formula	symmetry	system	functional	remark	result
the gas-phase reaction Y(OEt)3 → Y(OEt)2 + OEt	-	-	a collision-limit estimate on r2SCAN-D4//PBE0-D3(BJ)	not checked against measurements	log10 of an upper bound on the high-pressure rate constant in s⁻¹ (200 °C) -29.1; log10 of an upper bound on the high-pressure rate constant in s⁻¹ (300 °C) -20.7; log10 of an upper bound on the high-pressure rate constant in s⁻¹ (400 °C) -14.9
SiC	P63mc	O on C's site at the Si core of the basal 90° Shockley partial, 4H polytype, Burgers vector 1/3⟨1-100⟩, line along ⟨11-20⟩, glide plane (0001), core structure: glide set, with the double-period reconstruction, one defect per 12.3 Å of line	HSE06 on r2SCAN geometries	the same calculation in r2SCAN missed its lab check in Si	binding energy to the dislocation (positive if they attract, Fermi level at mid-gap, charge 0 at the core and +2 in the bulk) 0.86 eV; binding energy to the dislocation (positive if they attract, charge +2) 0.84 eV; binding energy to the dislocation (positive if they attract, charge 0) 2.17 eV
ZrSiO4	I41/amd	vacancy of O next to a vacancy of O, in its lowest form at each charge	DD-r2SCAN	the supercell may bias an open shell's anisotropy; not checked against measurements	lowest principal value of the elastic dipole (positive if it expands the crystal) (charge +1, Fermi level at the valence band top) -9.9 eV; middle principal value of the elastic dipole (positive if it expands the crystal) (charge +1, Fermi level at the valence band top) -5.0 eV; highest principal value of the elastic dipole (positive if it expands the crystal) (charge +1, Fermi level at the valence band top) 0.4 eV
Pt_6 cluster adsorbed on Ir(111)	-	no reaction with the surface	r2SCAN+rVV10	this method missed its lab check; a larger cell may hold a lower, longer shape	energy of the heaped or upright form less the flat-lying form 1.11 eV
amorphous In-Ga-Zn oxide (In:Ga:Zn = 5:1:6)	-	O atom (bonded to 2 In and 1 Zn; 3.11 Å from the defect) at an O vacancy (charge +2; the missing O was bonded to 4 In; nearest metals In at 1.7 Å, In at 2.1 Å, In at 2.3 Å, In at 2.5 Å and Zn at 3.2 Å)	LAK on r2SCAN geometries	such values missed their lab check; a learned potential made the glass; includes a lasting rearrangement of the glass	quadrupole coupling C_Q of ¹⁷O 2.69 MHz
Si	-	Fe interstitial, lowest-energy structure taken separately for each charge	DD-r2SCAN	-	relaxation volume (charge 0) 0.7 Å³; slope of the formation energy with tensile biaxial strain in the (001) plane (charge 0) -5 meV/%; slope of the formation energy with tensile strain under uniaxial stress along [110] (charge 0) -2 meV/%
silicon (amorphous, hydrogenated, 10 at.% H, cell formula H₁₂Si₁₀₈)	-	reaction Si-H + HF → Si-F + H2 of one molecule with one Si-H bond, at one 1.49 Å bond picked for a low transition state, with the attacked Si bonded to H at 1.49, H at 1.49, Si at 2.30 and Si at 2.30 Å, and the leaving H to Si at 1.49 Å, the 2nd of 2 such	PBE0-D3(BJ) on r2SCAN+rVV10 geometries	a learned potential made the glass	calculated gap of the cell at Γ (before the molecule comes) 2.33 eV; calculated gap of the cell at Γ (with the molecule beside it, before it reacts) 2.33 eV; calculated gap of the cell at Γ (in the product) 2.32 eV
isolated neutral C–Cu diatomic system	-	lowest state found, E(AB) − E(A) − E(B)	scalar-relativistic Hartree-Fock	not checked against measurements	interaction energy (0.9 Å apart) 35.50 eV; interaction energy (1 Å apart) 21.91 eV; interaction energy (1.1 Å apart) 13.56 eV; interaction energy (1.2 Å apart) 8.253 eV; interaction energy (1.3 Å apart) 4.754 eV; interaction energy (1.4 Å apart) 2.409 eV
Mn at the coincidence interface of Mo(001) with TiN(001)	-	substituting on the most compressed Mo site, one solute atom per 0.79 nm², matched at 8:9 surface cells, rotated by 45°, TiN strained by -0.7% and -0.7%	r2SCAN	not checked against measurements; an idealized interface, with no sites tried inside the TiN	segregation energy from a substitutional site in bulk Mo (negative if bound) -0.48 eV
the gas-phase reaction V(NCO)4 → V(NCO)3 + NCO	-	-	a collision-limit estimate on ωB97M(2)//PBE0-D3(BJ)	not checked against measurements	log10 of an upper bound on the high-pressure rate constant in s⁻¹ (200 °C) -18.9; log10 of an upper bound on the high-pressure rate constant in s⁻¹ (300 °C) -12.4; log10 of an upper bound on the high-pressure rate constant in s⁻¹ (400 °C) -7.8
amorphous Si3N4 with 4.3 NH2 and 4.3 NH per nm²	-	reaction C2H7ClNSi* + H* → C2H8ClNSi at a full inhibitor layer of dichlorodimethylsilane (bound by SiMe2Cl2 + H* → SiC2H6Cl* + HCl; 2.6 per nm²), 1.16 nm² cell	transition-state theory on ωB97M-V//r2SCAN+rVV10	r2SCAN+rVV10 missed its lab check on layers' densities and losses; its edge-sharing tetrahedra may be unusually reactive; one patch of a glass that a learned potential made; the adsorbed product is no minimum; the loss may only thin the layer; the products lie above the transition state; the slab has a lower form	log10 of the net rate per site in s⁻¹, ignoring competing reactions (150 °C) -24.4; log10 of the net rate per site in s⁻¹, ignoring competing reactions (250 °C) -16.1; log10 of the net rate per site in s⁻¹, ignoring competing reactions (350 °C) -10.4; log10 of the net rate per site in s⁻¹, ignoring competing reactions (450 °C) -6.4
m-Hf₀.₅Zr₀.₅O₂ (1̄11) slab in vacuum (P21/c, 5 cation layers)	-	Hf/Zr alternating plane by plane, 2×1 in-plane cell, unpassivated	one-shot HSE06 on r2SCAN+rVV10 orbitals and geometries	this method missed its lab check; the k-mesh can miss a band edge	ionisation energy (from the bulk band edge, mean of both faces) 7.94 eV
second intermediate in the aqueous cleavage of the Sn-O bond of Sn(OH)3-OSn(OH)3 (a cluster model of SnO2) by oxalic acid	-	3 further explicit waters, etchant at 1 mol/L, a path on which the metal first binds the new group; at this point: with the bond whole and a new group other than water on the metal	ωB97M-V/SMD//B3LYP-D4	-	Sn-O Wiberg bond order (bond to the leaving group) 0.44; intrinsic atomic orbital charge on the central Sn 1.98 e; intrinsic atomic orbital charge on the leaving O -0.86 e
clean tungsten (110) surface	-	reaction Ta(NtBu)(NMe2)3 → C10H26N4Ta* + H* (by C-H scission; Ta(NtBu)(NMe2)3 = (tert-butylimido)tris(dimethylamido)tantalum) at a full inhibitor layer of butanethiol (bound by BuSH → C4H9* + S* + ½ H2; 2.7 per nm²), at a gas pressure of 10 Pa, in a 1.48 nm² simulation cell	transition-state theory on rev-vdW-DF2//r2SCAN+rVV10	not checked against measurements; assumes that the H is carried off; with estimated vibrations	log10 of the net rate per site in s⁻¹, ignoring competing reactions (150 °C) -11.1; log10 of the net rate per site in s⁻¹, ignoring competing reactions (250 °C) -10.3; log10 of the net rate per site in s⁻¹, ignoring competing reactions (350 °C) -9.7
gaseous Sn(C7H5O2)2 (C7H5O2 has SMILES O=c1cccccc1[O-])	-	from the crystal with space group P-1, 2 formula units per primitive cell	rev-vdW-DF2	-	dipole moment 3.97 D; mean Sn-O bond length 2.235 Å
a free-standing (101) film of 8 cation layers cut from polar orthorhombic (Pmn21) HfO2	-	indexed on a 3.4 × 5.1 × 3.8 Å cell, bare, faces named by its polarization as cut	r2SCAN+rVV10	this method missed its lab check; the film left that phase as it relaxed, and what it became depends on the search	change from the bulk in the spacing between cation layers 1 and 2 (counted from the polarization's positive face) 7.3 %; change from the bulk in the spacing between cation layers 2 and 3 (counted from the polarization's positive face) 3.6 %; change from the bulk in the spacing between cation layers 3 and 4 (counted from the polarization's positive face) 4.1 %; change from the bulk in the spacing between cation layers 4 and 5 (counted from the polarization's positive face) 3.9 %; change from the bulk in the spacing between cation layers 5 and 6 (counted from the polarization's positive face) 2.5 %; change from the bulk in the spacing between cation layers 6 and 7 (counted from the polarization's positive face) 1.5 %